| Compound | Symmetry | Method | Mean distance between the tungsten site and the 10 closest atoms [angstrom] |
|---|---|---|---|
| zirconium tantalum tungsten silicide (ZrTaWSi6) | P2 | r2SCAN | 2.701 |